Simulation summary

SrSc4Si5O17 [P21/m] by r²SCAN+rVV10 => calculated density 3.56 g/cm^3, energy above the convex hull of competing phases 0 meV atom⁻¹, cohesive energy 6.84 eV/atom
K3PdHg2 [Pnma, #62] by r2SCAN => calculated density 4.80 g/cm^3, energy above the convex hull of competing phases 17 meV atom⁻¹, cohesive energy 1.48 eV/atom, electronic DOS g(EF) 0.32 per eV per atom
LaFeSi [P4/nmm, #129] by r2SCAN => calculated density 5.97 g/cm^3, energy above the convex hull of competing phases 62 meV atom⁻¹, cohesive energy 4.90 eV/atom, electronic DOS g(EF) 0.74 per eV per atom
ThGeS [I4/mmm, #139] by r²SCAN+rVV10 => calculated density 8.37 g/cm^3, energy above the convex hull of competing phases -103 meV atom⁻¹, cohesive energy 6.11 eV/atom, electronic DOS g(EF) 0.22 per eV per atom; vs experiment: ThGeS (tetragonal, P4/nmm): density = 8.4 g/cm³ (powder, X-ray density)
PtIn [C2/m, #12] by revTPSS => calculated density 13.96 g/cm^3, electronic DOS g(EF) 0.33 per eV per atom
Nd3CuGa3 [C2/m, #12] by r2SCAN => calculated density 7.03 g/cm^3, energy above the convex hull of competing phases 15 meV atom⁻¹, electronic DOS g(EF) 0.57 per eV per atom
Bi3InS6 [R3m, #160] by optB86b-vdW => calculated density 6.17 g/cm^3, energy above the convex hull of competing phases 28 meV atom⁻¹
Al3TiN4 [Pm-3m, #221] by PBEsol => calculated density 4.44 g/cm^3, energy above the convex hull of competing phases 228 meV atom⁻¹, electronic DOS g(EF) 0.16 per eV per atom
Ti6Al7 [P4/m, #83] by r2SCAN => calculated density 3.80 g/cm^3, energy above the convex hull of competing phases 7 meV atom⁻¹, cohesive energy 4.54 eV/atom, electronic DOS g(EF) 0.65 per eV per atom
ThCoGe [P4/nmm, #129], non-spin-polarized by r2SCAN => calculated density 10.22 g/cm^3, cohesive energy 5.34 eV/atom, electronic DOS g(EF) 2.189 per eV per atom
MgRuO4 [I41md, #109] by r2SCAN => calculated density 4.91 g/cm^3, energy above the convex hull of competing phases 76 meV atom⁻¹, cohesive energy 4.80 eV/atom, electronic DOS g(EF) 0.16 per eV per atom
Co3Ga2Ge2 [Immm] by r²SCAN+rVV10 => calculated density 8.51 g/cm^3, energy above the convex hull of competing phases 52 meV atom⁻¹, cohesive energy 4.28 eV/atom, electronic DOS g(EF) 0.38 per eV per atom
AlB2-type NbB2 [P6/mmm, #191] by r2SCAN => calculated density 6.86 g/cm^3, energy above the convex hull of competing phases 2 meV atom⁻¹, cohesive energy 7.00 eV/atom, electronic DOS g(EF) 0.33 per eV per atom; vs experiment: density = 6.97 g/cm³ (hexagonal), cohesive energy = 480.3 kcal/mol (derived from the formation enthalpy)
NpSn3 [Pm-3m, #221] by r2SCAN => calculated density 9.60 g/cm^3, energy above the convex hull of competing phases 3 meV atom⁻¹, cohesive energy 3.88 eV/atom, electronic DOS g(EF) 0.60 per eV per atom
YNiGe [Pnma] by r2SCAN => calculated density 6.91 g/cm^3, energy above the convex hull of competing phases -35 meV atom⁻¹, cohesive energy 5.05 eV/atom, electronic DOS g(EF) 0.54 per eV per atom
IrSb2 [P21/c, #14] by r2SCAN => calculated density 10.77 g/cm^3, energy above the convex hull of competing phases -75 meV atom⁻¹, cohesive energy 4.48 eV/atom; vs experiment: density = 10.98 g/cm³ (300 K)